Calculated properties

According to HSE, a scandium–carbon defect pair (Sc_Zr–C_O) in monoclinic ZrO2 [P21/c, No. 14] (in its lowest form at each charge) (remark: the supercell may bias an open shell's anisotropy; not checked against measurements) has a biaxial strain coefficient of the formation energy ((001) plane, tensile strain positive) in charge state +1, Fermi energy at the valence-band maximum of -11 meV/% and a slope of defect formation energy vs. tensile strain, uniaxial stress along [100], charge +1, Fermi level at the valence band edge of -27 meV/%.
According to DD-r²SCAN, a phosphorus–nitrogen defect pair (P_Si–N_O) in zircon-type ZrSiO4 (in its lowest form at each charge) (remark: the supercell may bias an open shell's anisotropy; not checked against measurements) has a biaxial strain coefficient of the formation energy ((001) plane, tensile strain positive) in charge state +1, Fermi energy at the valence-band maximum of -45 meV/%, a strain derivative of the defect formation energy for uniaxial stress along [100] (tensile strain positive), charge state +1, E_F at the VBM, minimum over defect orientations of -38 meV/% and a formation energy change per unit tensile strain under [100] uniaxial stress, highest value over orientations, q = +1, E_F at the valence band maximum of -5 meV/%.
According to r²SCAN, a titanium–scandium defect pair (Ti_Mg–Sc_Mg) in MgO (in its lowest form at each charge) (remark: the pair may not be bound; the supercell may bias an open shell's anisotropy; not checked against measurements) has a min. slope of formation energy vs. (001) biaxial tensile strain across orientational variants of the defect, q = +2, E_F = VBM of -137 meV/%, a biaxial strain coefficient of the defect formation energy ((001) plane, tensile positive), highest value over all orientations, charge state +2, Fermi energy at the valence-band edge of -109 meV/%, a strain derivative of the defect formation energy for uniaxial stress along [110] (tensile strain positive), charge state +2, E_F at the VBM, minimum over defect orientations of -71 meV/% and a formation energy change per unit tensile strain under [110] uniaxial stress, highest value over orientations, q = +2, E_F at the valence band maximum of -52 meV/%.
At the DD-r²SCAN level, Sn on Hf's site next to W on Hf's site in monoclinic HfO2 [P21/c] (in its lowest form at each charge) (remark: the supercell may bias an open shell's anisotropy; not checked against measurements) shows a dE_f/dε for biaxial strain in the (001) plane, tension positive, q = 0 of 74 meV/% and a strain coefficient of the formation energy for uniaxial stress along [100], tension positive, charge state q = 0 of 7 meV/%.